* a-InGaZnO4, O atom (neighbours Zn at 1.88 Å (which has 3 O), Zn at 1.98 Å (4 O), Zn at 2.05 Å (4 O), Zn at 2.12 Å (4 O); 2.34 Å from the defect) at an O vacancy (charge +2; the missing O was bonded to 2 In and 2 Zn; nearest metals Zn at 2.2 Å, In at 2.3 Å, In at 2.4 Å, Zn at 2.5 Å and Zn at 3.4 Å), 1 eV broadening, energy scale calibrated to ZnO's measured peak: r2SCAN with half a core hole (remark: not checked against measurements; a learned potential made the glass) peak absorption cross section at the oxygen K edge (1st peak out of 3) 1.18 Mb, σ_peak (O K-edge, 2nd of 3 peaks) 0.96 Mb, O K-edge absorption cross section at the 3rd of 3 peaks 0.63 Mb